gaseous Ir(N2) (name: (dinitrogen)iridium) was studied in ωB97M-V//ωB97X-D3(BJ) (remark: not checked against measurements; unsure, as CCSD(T) disagrees; spin-contaminated), where its E(neutral) − E(anion) with both at the neutral equilibrium geometry equals 0.72 eV.

the surface reaction CH2CH_ads → CH2_ads + CH_ads on Al3Ta(110), Al termination was studied in harmonic transition-state theory on optB88-vdW//rev-vdW-DF2 (remark: the same calculation in rev-vdW-DF2 missed its lab check on barriers), where its log10(k1/s⁻¹), forward step, T = 200 °C equals 0.1, its log10(k1/s⁻¹), forward step, T = 300 °C equals 2.3, its log10(k1/s⁻¹), forward step, T = 400 °C equals 3.9 and its 300 °C reverse rate constant per site at unit coverages, log10(k/s⁻¹) equals 1.9.